Calculated properties

According to r2SCAN, La2IrO6 (P21/c) has a sizes of spin moments (with spin-orbit coupling, Ir) of 1.05 μB and a sizes of spin moments (with spin-orbit coupling, O) of 0.17 μB.
According to r2SCAN, V2Ir5Pt (Amm2) has a nearest neighbours (V–Ir) of 2.66 Å, a nearest neighbours (Ir–Ir) of 2.68 Å and a nearest neighbours (Ir–Pt) of 2.69 Å.
According to r2SCAN shifted to the HSE06 gap with spin–orbit coupling, monoclinic Ba₂SrPbSe₄ (P2/m) has a refractive index at long wavelengths of 2.51, an electronic permittivity of 6.30, a refractive index at 589 nm of 2.78, a birefringence at long wavelengths of 0.044, a birefringence at 589 nm of 0.094 and an onset of direct absorption at 1 per μm of 2.56 eV.
According to r2SCAN, VFe4Rh (F-43m) has a plasma frequency of 3.24 eV, a rms Fermi velocity of 2.00 ×10⁵ m/s, a resistivity times mean free path of 13.7 ×10⁻¹⁶ Ω m² and a spin polarisation of current of 40 %.